Simulation summary

| Formula | Case | Theory | Remark | Migration barrier into a neighboring Ti vacancy [eV] |
|---|---|---|---|---|
| Y at an Ti site in a-Ti$_{35}$Al$_{15}$N$_{50}$ | sample mean, one value per site | r2SCAN | not checked against measurements; a learned potential made the glass; other atoms move most in some hops; some hops end in hardly any well; only 2 sites gave a value; sites were chosen for an easy hop of the host's atom | 0.44 |
| B at an Ti site in a-TiB$_2$ | sample mean, one value per site | r2SCAN | not checked against measurements; a learned potential made the glass; some hops don't start from their lowest state; some hops end in hardly any well; sites were chosen for an easy hop of the host's atom | 0.79 |